First-principles data

[PBEsol] Ag₂HgS₂Se₂Sn (Cm, monoclinic): energy difference ΔE with respect to the Fmm2 ordered configuration = -0.977 meV/atom
[HSE06] Al₃Ge₂Mn₃Si (Amm2, orthorhombic): energy difference ΔE with respect to the Fmm2 ordered configuration = 0.176 meV/atom